| Crystal | Theory | Remark | Result | lab value |
|---|---|---|---|---|
| amorphous La0.9Hf0.1O0.94N0.4 on 4H-SiC | r2SCAN with hybrid band edges | a learned potential made the glass | hole barrier height 0.162 eV | - |
| GaN channel with an Al0.5Y0.5O0.91N0.39 dielectric | r2SCAN with hybrid band edges | a learned potential made the glass | hole barrier height -0.107 eV | - |
| GaN channel with a Sc0.6Ti0.4O1.24N0.31 dielectric | r2SCAN with hybrid band edges | a learned potential made the glass | hole barrier height 0.129 eV | - |
| amorphous Ti0.9Sn0.1O1.71N0.19 on GaN | r2SCAN with hybrid band edges | a learned potential made the glass | hole barrier height 0.356 eV | - |
| HfO2/crystalline CdNb interface | r2SCAN with HSE06 band edges | a learned potential made the glass; doubtful | Schottky barrier Φp 4.248 eV | - |
| GaN channel with a Mg0.6P0.4O1.6 dielectric | r2SCAN with hybrid band edges | a learned potential made the glass | hole barrier height 1.655 eV | - |
| GaAs(001) channel with an Al2O3 dielectric | r2SCAN with hybrid band edges | a learned potential made the glass; this method failed its lab check | hole barrier height 3.61 eV; CBM of the insulator above the VBM of the semiconductor 3.51 eV | the interface of GaAs with Al2O3: valence band offset 3.67 eV (GaAs's edge is the higher, film, HR-XPS core-level) |
| HfSiO4/Ir3Mo interface | r2SCAN with HSE06 band edges | a learned potential made the glass; doubtful | Schottky barrier Φp 4.152 eV | - |
| 4H-SiC channel with a Nb0.7Er0.3O2.2 dielectric | r2SCAN with hybrid band edges | a learned potential made the glass; 4f levels left out | hole barrier height 2.414 eV | - |
| ZrO2/crystalline TiAlN2 interface, with 2 O/nm² at the interface | r2SCAN with HSE06 band edges | a learned potential made the glass; doubtful | Schottky barrier Φp 4.082 eV | - |
| GaN channel with an Al0.5Sc0.5O1.09N0.27 dielectric | r2SCAN with hybrid band edges | a learned potential made the glass | hole barrier height 0.13 eV | - |
| HfO2/W3Sr interface | r2SCAN with HSE06 band edges | a learned potential made the glass; doubtful | Schottky barrier Φp 4.744 eV | - |
| amorphous LaYO3 on GaN | r2SCAN with hybrid band edges | a learned potential made the glass | hole barrier height 0.582 eV | - |
| HfPt on amorphous SiO2 | r2SCAN with HSE06 band edges | a learned potential made the glass; doubtful | Schottky barrier Φp 5.23 eV | - |
| P4/mmm MnPt(110) on Pnma BiF3(101) | r2SCAN+rVV10 with HSE06 band edges | this method failed a lab check: a barrier's change between two metals on one substrate | Schottky barrier Φp 4.06 eV | - |
| crystalline ReTa on amorphous Al2O3 with 4.5 O/nm² between them | r2SCAN with HSE06 band edges | a learned potential made the glass; doubtful | Schottky barrier Φp 3.751 eV | - |
| Al2O3/largely disordered Mg3Ba interface | r2SCAN with HSE06 band edges | a learned potential made the glass; doubtful | Schottky barrier Φp 5.221 eV | - |
| Al2O3/largely disordered Mg3Nb interface, with 4.5 O/nm² at the interface | r2SCAN with HSE06 band edges | a learned potential made the glass; doubtful | Schottky barrier Φp 5.233 eV | - |
| SiO2/AlCo interface | r2SCAN with HSE06 band edges | a learned potential made the glass; doubtful | Schottky barrier Φp 5.14 eV | - |
| GaN channel with a Sc0.5Si0.5O1.07N0.46 dielectric | r2SCAN with hybrid band edges | a learned potential made the glass | hole barrier height 0.084 eV | - |
| ZrO2/largely disordered RuY interface, with 7 O/nm² at the interface | r2SCAN with HSE06 band edges | a learned potential made the glass; doubtful | Schottky barrier Φp 4.405 eV | - |
| HfSiO4/BaTa interface | r2SCAN with HSE06 band edges | a learned potential made the glass; doubtful | Schottky barrier Φp 5.255 eV | - |
| 4H-SiC channel with an AlLaO3 dielectric | r2SCAN with hybrid band edges | a learned potential made the glass | hole barrier height 2.217 eV | - |
| HfSiO4/crystalline Pt3Ta interface, with 4.5 O/nm² at the interface | r2SCAN with HSE06 band edges | a learned potential made the glass; doubtful | Schottky barrier Φp 3.114 eV | - |